| compound | symmetry | case | method | d_min(F-Ru) [Å] | displacement of F from the ideal lattice site [Å] |
|---|---|---|---|---|---|
| ruthenium metal (Ru) | P63/mmc, hexagonal | chlorine-fluorine complex with each atom occupying its own ruthenium vacancy in an off-centre position, 96-site cell, pair separation 2.56 Å (lattice sites 2.65 Å apart), no host neighbours in common, CN(Cl–Ru) = 4, CN(F–Ru) = 3 | r²SCAN | 2.09 | 0.84 |